Calculated properties

1. Zr5Sb3 in P63/mcm, neutral Zr vacancy (5-fold site), 32-atom cell: DFT (r2SCAN) average nearest-neighbor outward relaxation at the defect site -0.104 Å, largest host-atom relaxation distance 0.231 Å
2. Cd1 Pb2 S1 Se2 in Imm2, neutral selenium antisite on the sulfur site, 30 atoms per supercell: DFT (r2SCAN) average nearest-neighbor outward relaxation at the defect site 0.059 Å, largest host-atom relaxation distance 0.073 Å